Q: What does r²SCAN+U give for Ba2Co2O5 in Pnma?
A: The ΔHf is -2.0 eV/atom.